LAK on r2SCAN geometries gives an O atom (neighbours Zn at 1.94 Å (which has 4 O), In at 2.05 Å (3 O), In at 2.14 Å (5 O); 4.84 Å from the defect) at an O vacancy holding one H (charge 0; as H on metal; the missing O was bonded to 2 In and 2 Zn; nearest metals Zn at 1.8 Å, Zn at 2.1 Å, In at 2.5 Å, In at 2.8 Å and In at 3.1 Å) in amorphous InZnO_x (In/Zn = 2/1) (remark: not checked against measurements; a learned potential made the glass; it may ionize in a larger cell; this form is never the stable one in HSE06) an isotropic hyperfine interaction constant of the ¹⁷O nucleus of -62.8 MHz, a smallest-magnitude principal value of the ¹⁷O hyperfine tensor of -51.1 MHz, a principal ¹⁷O hyperfine coupling constant of intermediate magnitude of -51.9 MHz and a principal ¹⁷O hyperfine coupling constant of largest magnitude of -85.4 MHz.
DLPNO-CCSD(T)/CBS//B3LYP-D4 plus ωB97M-V/SMD solvation with no outer waters and a literature proton hydration energy gives the dissociation of [As(C2O4)(OH)4]⁻ in water into [AsO2(C2O4)(OH)]²⁻, H2O and H⁺ (ligand, in any protonation state: oxalate) (remark: the same calculation in ωB97M-V/SMD missed its lab check; the method's mean absolute error on like measurements is 4.4 log units) a dissociation constant (pKa, 25 °C) of 6.5.
TASK gives O vacancy with added N near the amorphous HfO2/amorphous SiO2 interface (model 2) (1.0 Å into the amorphous HfO2 from interface 1) (remark: one site in one model; shallow levels aren't counted; includes a wider rearrangement of the stack; a more oxidized form may be more stable) a stable defect charge at EF − EV = 0, with EV that of a-HfO2 of 5 e and a stable defect charge for the Fermi level at the bottom of the conduction band of amorphous HfO2 of -1 e.
r2SCAN+rVV10 gives a freestanding HfO2 membrane with (001) faces and 6 cation layers, derived from the polar oIII polymorph (Pca2_1) (polar axis c, with 4 H2O taken up on each face per 26 Å² cell, faces named by its polarization as cut) (remark: not checked against measurements; the film left that phase as it relaxed, and what it became depends on the search; some molecules are loosely bound and turn easily; sensitive to the arrangement of H; the k-mesh can miss a band edge) a VBM depth below the vacuum level of the negative polar face of 6.65 eV and an EA of the negatively polarized surface of 2.60 eV.
ωB97X-D3(BJ) predicts that the gas-phase oxidative addition Ru(C2H5)Cp(CO) + HBr → RuH(C2H5)CpBr(CO) (remark: a species has a lower, rearranged form) has a q_Hirshfeld(Ru) in the product of 0.36 e.
LAK on r2SCAN geometries predicts that an In atom (bonded to 6 O; 3.58 Å from the defect) at an O vacancy holding one H (charge -1; as H on metal; the missing O was bonded to 1 In, 2 Ga and 1 Zn; nearest metals Ga at 1.8 Å, In at 1.9 Å, Ga at 2.3 Å, Zn at 2.3 Å and Ga at 3.5 Å) in amorphous phase of In-Ga-Zn-O with 3:2:1 cation stoichiometry (remark: such values missed their lab check, which had only other elements; a learned potential made the glass; metals trap two of the electrons, and in HSE06 such forms are almost never as stable as charge +1) has a ¹¹⁵In NQCC (C_Q) of 144 MHz.
rev-vdW-DF2 predicts that the band of the twist of SiH2 bonded to Cl and O (one mode per cell) at the reacting site after the step O-SiMe3* + SiH2Cl2 → O-SiH2Cl* + SiMe3Cl (earlier: SiMe3(NMe2) binds at O-H and loses NMe2 as HNMe2) on α-cristobalite SiO2(101) with 4.9 single silanols per nm² (1.6 nm² cell) (remark: such values missed their lab check in r2SCAN+rVV10; the product may have lower forms) has a wave number (harmonic) of 713 cm^-1.
LAK on r2SCAN geometries gives an O atom (bonded to 3 Ga; 3.44 Å from the defect) at an O vacancy (charge 0; the missing O was bonded to 2 Ga; nearest metals Ga at 1.7 Å, Ga at 1.7 Å, Zn at 2.7 Å, Ga at 2.9 Å and Zn at 3.1 Å) in amorphous phase of In-Ga-Zn-O with 1:4:1 cation stoichiometry (remark: such values missed their lab check; a learned potential made the glass) a nuclear quadrupole coupling constant C_Q of ¹⁷O of 3.10 MHz.
RPBE//r2SCAN+rVV10 predicts that the reaction GaCl3(en)* + 3 H* (on O) → Ga vacancy holding 3 H + GaCl3(en)(g) (en = ethylenediamine) at a top Ga atom (originally bonded to 3 O) on bare β-Ga2O3(010) (1.37 nm² cell) (remark: not checked against measurements; a state may be metastable; the surface is metastable, as it has a lower form) has an energy to desorb the etch product of 1.48 eV.
PBE0-D3(BJ)//ωB97X-D3(BJ) gives the product complex (PC) for the ligand exchange ZrHCl3(g) + SiH4(g) → ZrH2Cl2(g) + SiH3Cl(g) (singlet) (remark: not checked against measurements) an enthalpy relative to the separated reactants at 298 K of 87.5 kJ/mol.
PBEsol predicts that Ru migration along the Σ5 (210)[001] symmetric tilt grain boundary in fcc Rh (remark: the same calculation in r2SCAN missed its lab check) has an energy barrier for migration along [1-20] of the pair formed by Ru on a Rh site and a Rh vacancy of 1.55 eV, an Em of the Ru interstitial/interstitialcy along [001] of 1.02 eV and an Em of the Ru interstitial/interstitialcy along [1-20] of 1.26 eV.
r²SCAN predicts that dissolved Zn in NbSi2 [P6_222] (rich limits set by the pure elements or spontaneous vacancies, ignoring other compounds) (remark: not checked against measurements) has an equilibrium Ea for interstitial diffusion from the ground-state site, Nb-rich of 4.00 eV and an equilibrium Ea for interstitial diffusion from the ground-state site, Si-rich of 3.20 eV.
r2SCAN on HSE06 geometries predicts that an Y dopant on a Sn site in rutile SnO2 [P4_2/mnm] (charge +1, spin 1, about C2v symmetry, nucleus: Sn with 6 O at 2.00 to 2.16 Å, 2.16 Å from the atom with the most spin, mean of 2 alike) has a Voronoi spin population of the atom of -0.007 electrons.
r2SCAN+rVV10 on rev-vdW-DF2 geometries gives an ordered monolayer of the carboxylic acid C13H26O2 (R-COOH → RCOO* + ½ H2, R = dodecyl) on (111) face of bare iridium (4.49 molecules per nm², 2 per cell) (remark: not checked against measurements) a work function of the bare surface of 5.64 eV.
PBEsol on HSE06 geometries predicts that a substitutional Se impurity paired with a substitutional Sn impurity in Si (charge +1, spin 1/2, about C3v symmetry, nucleus: Si with 4 Si at 2.35 to 2.36 Å, 5.81 Å from the atom with the most spin, mean of 3 alike) (remark: probably depends on the cell's size) has a Voronoi spin population of the atom of 0.005 electrons.
CCSD(T)//ωB97X-D3(BJ) predicts that the gas-phase ion-pair formation e⁻ + CrO2Et2 → Cr(O)Et2⁺ (rearranged) + O⁻ + e⁻ (remark: not checked against measurements; some of this molecule's thresholds have a large triples correction) has a 0 K thermochemical threshold energy of 11.36 eV.